Simulation summary

r2SCAN+rVV10 predicts that a Cl atom (in ClF, which has no bond to the surface; bonded to F) of reacted ClF3 (split into ClF (with no bond to the surface), CH3F (with CH3 from the slab, with no bond to the surface) and F (on Si)) on CH3-terminated Si(111) (one CH3 per surface Si atom) (θ = 0.87 nm⁻²) (remark: other products may be lower) has a bond length Cl-F of 1.66 Å and a height above the adsorbate-free surface's top heavy atom of 3.3 Å.